According to r2SCAN+rVV10, HgZn$_{3}$Te$_{4}$ (Pmn2$_{1}$) has a mercury 5d occupation number per atom of 10, a centre of gravity of the occupied Hg 5d states with respect to the top of the valence band of -6.95 eV, a zinc 3d occupation number per atom of 10, a centre of gravity of the occupied Zn 3d states with respect to the top of the valence band of -7.05 eV, a tellurium 5s occupation number per atom of 1.9 and a centre of gravity of the occupied Te 5s states with respect to the top of the valence band of -11.30 eV. At the r2SCAN level, Sr$_{2}$RuCu$_{3}$Ge$_{4}$ (P$\bar{4}$m2) shows a ruthenium 4d occupation number per atom of 7.6, a DOS-weighted average of E − E$_{F}$ over occupied Ru 4d states of -2.31 eV, a copper 3d occupation number per atom of 9.7, a DOS-weighted average of E − E$_{F}$ over occupied Cu 3d states of -3.48 eV, a germanium 4s occupation number per atom of 1.6 and a DOS-weighted average of E − E$_{F}$ over occupied Ge 4s states of -8.71 eV. According to r2SCAN, Au$_{6}$SnSb (I4/mmm) has a gold 5d occupation number per atom of 9.7, a DOS-weighted average of E − E$_{F}$ over occupied Au 5d states of -4.60 eV, a tin 5s occupation number per atom of 1.7, a DOS-weighted average of E − E$_{F}$ over occupied Sn 5s states of -7.23 eV, a tin 5p occupation number per atom of 2.6 and a DOS-weighted average of E − E$_{F}$ over occupied Sn 5p states of -4.45 eV. According to r2SCAN+rVV10, C$_{4}$H$_{6}$O$_{4}$Zn (P2$_{1}$/c) has an oxygen 2p occupation number per atom of 4.8 and a centre of gravity of the occupied O 2p states with respect to the top of the valence band of -2.98 eV. According to r2SCAN, SrZrPt$_{2}$Zn$_{2}$ (P$\bar{3}$m1) has a zirconium 4d occupation number per atom of 3.2, a DOS-weighted average of E − E$_{F}$ over occupied Zr 4d states of -2.79 eV, a platinum 5d occupation number per atom of 9.2, a DOS-weighted average of E − E$_{F}$ over occupied Pt 5d states of -3.40 eV, a zinc 3d occupation number per atom of 10 and a DOS-weighted average of E − E$_{F}$ over occupied Zn 3d states of -7.39 eV. At the r2SCAN level, ScZrFeSi$_{2}$ (C2/m) shows a silicon 3p occupation number per atom of 3.1 and a DOS-weighted average of E − E$_{F}$ over occupied Si 3p states of -3.30 eV. According to r2SCAN+rVV10, La$_{4}$GeSbN (Cmcm) has a germanium 4p occupation number per atom of 3.1, a DOS-weighted average of E − E$_{F}$ over occupied Ge 4p states of -1.60 eV, an antimony 5s occupation number per atom of 1.5, a DOS-weighted average of E − E$_{F}$ over occupied Sb 5s states of -9.44 eV, an antimony 5p occupation number per atom of 3.7 and a DOS-weighted average of E − E$_{F}$ over occupied Sb 5p states of -2.71 eV. According to r2SCAN+rVV10, CsBaScBr6 (P-31c) has a cesium 5p occupation number per atom of 6.0, a centre of gravity of the occupied Cs 5p states with respect to the top of the valence band of -6.29 eV, a barium 5p occupation number per atom of 6.0, a centre of gravity of the occupied Ba 5p states with respect to the top of the valence band of -11.04 eV, a scandium 3d occupation number per atom of 1.5 and a bromine 4p occupation number per atom of 5.6.